DFT results

| formula | space group | case | functional | remark | result | measured |
|---|---|---|---|---|---|---|
| Hf2SnSiO8 | I-4m2 | +2% biaxial strain in the (001) plane | r2SCAN | - | energy relative to the unstrained structure 10.10 meV atom⁻¹; average in-plane stress (tensile positive) 6.914 GPa | - |
| TlPbBr3 | Pm-3m, cubic | - | GW (G₀W₀@PBE) | - | computed band gap Eg 2.3 eV | - |
| IrRu3Si4 | Pm | - | LDA | doubtful: it includes the strain energy of another functional's geometry | formation enthalpy -0.6 eV per atom | - |
| Co3Cu2 | P3m1, trigonal | under biaxial strain of -1% in the (0001) plane | PBEsol | - | net magnetization 1.0 Bohr magnetons per atom | - |
| Si2CN4 | Aea2, orthorhombic | - | HSE06@PBE | - | computed band gap Eg 5.7 eV | - |
| LuGaAl2O6 | R3, rhombohedral | - | PBEsol | - | computed band gap Eg 3.6 eV | - |
| V4WCN4 | P3m1, trigonal | constrained to the Nb4WCN4 lattice | LDA | - | DOS within ~0.2 eV of EF 0.362 states/eV per atom | - |
| CsPbBr2Cl | P4/mmm | - | PBE | - | computed band gap Eg 1.8 eV | CsPbBr2Cl (phase not stated): band gap = 2.57 eV (polycrystal) |
| TiSnSi2O8 | C2, monoclinic | constrained to the SnSi2GeO8 lattice | PBEsol | - | directional harmonic mean hole mass ⟨1/mh*⟩⁻¹ 3.240 m0 | - |
| ScInN2 | P4/mmm | - | PW91 | - | computed band gap Eg 0.3 eV | - |
| Al2MoO6 | P-31m, trigonal | - | PBEsol | - | bulk modulus 249 GPa | - |
| TaBi2VO10 | Amm2 | - | PBEsol | - | mass per unit volume 5.615 g cm⁻³; average distance from each atom to its closest neighbor 1.886 Å; lattice constant a 7.142 Å; lattice parameter b 7.041 Å; length of lattice vector c 9.526 Å; average distance from the Bi site to its 5 nearest neighbors 2.053 Å | - |
| ZrCuSi2 | P4/nmm | -3% biaxial strain in the (001) plane, other dimensions held | PBE | without LO-TO splitting | top zone-centre optical mode 386 1/cm | - |
| rock-salt GeTe | - | - | PW91 | - | bulk modulus 50 GPa | GeTe (R3m): bulk modulus = 49.9 GPa |
| MoSSe | P3m1, trigonal | - | PBE+D3(BJ) | - | elastic stiffness constant C33 64.10 GPa; elastic stiffness constant C44 21.14 GPa | - |
| ThNi2Ge2 | I4/mmm, tetragonal | +1.5% biaxial (001) strain at constant perpendicular cell length | r2SCAN | - | DOS within ~0.2 eV of EF 0.536 states/eV per atom; energy relative to the unstrained structure 7.615 meV atom⁻¹; average in-plane stress (tensile positive) 4.646 GPa | - |
| Ba3HfTi2O9 | Cmm2, orthorhombic | - | r2SCAN | - | conduction-band effective mass 0.71 m0 | - |
| HfTi3O8 | C222 | - | r2SCAN | doubtful | directional harmonic mean hole mass ⟨1/mh*⟩⁻¹ 2.394 m0 | - |
| W2MoO9 | Cmmm, orthorhombic | [100] axis strained uniaxially by -2% | PBE | - | distance from molybdenum to the furthest atom in its first coordination sphere 1.916 Å; mean transverse normal strain 0.272 % | - |
| Mn2FeCo | Immm | +2.4% biaxial strain in the (001) plane | r2SCAN | - | DOS within ~0.2 eV of EF 0.645 states/eV per atom; average vF 3.410 10⁵ m/s; near-EF spin polarization -46.81 %; largest local spin magnetic moment μ_spin 3.347 Bohr magnetons | - |
| NaYZr2O6 | Amm2, orthorhombic | at a pressure of 1.5 GPa | r2SCAN+D3(BJ) | - | directional harmonic mean hole mass ⟨1/mh*⟩⁻¹ 1.673 m0 | - |
| tetragonal BaTiO3 | - | [001] axis strained uniaxially by +0.8% | r2SCAN | doubtful | directional harmonic mean hole mass ⟨1/mh*⟩⁻¹ 1.291 m0 | - |
| CdZn4O5 | R3m, rhombohedral | - | PBEsol | - | volume 13 Å^3/atom | - |
| Li2OsFeN6 | R-3 | at 16 GPa | r2SCAN+rVV10 | - | computed band gap Eg 0.0 eV | - |